PET-MAD-S 1.6 (machine-learned potential) run on InAgZn (P-6m2) finished: elastic constant C11 = 104.0 GPa, elastic constant C12 = 71.32 GPa, elastic constant C13 = 37.78 GPa, elastic constant C33 = 77.99 GPa, elastic constant C44 = -11.89 GPa
r²SCAN run on PbMnSr₂Te₄ (P2/m) finished: lowest optical phonon at the zone centre (negative if imaginary) = 41.65 cm⁻¹
r²SCAN run on β-Mo₂HfO₈ (C2/c), +2% equibiaxial strain in (001) finished: energy relative to the unstrained cell = 6.152 meV/atom, mean in-plane stress, positive in tension = 3.648 GPa
r²SCAN run on Al₂Ga₂Sr₂TeS₇ (Cm), uniaxially strained by -1.2% along [100] (remark: doubtful: two programs disagree under PBEsol) finished: longest distance from S to its first shell of neighbours = 2.301 Å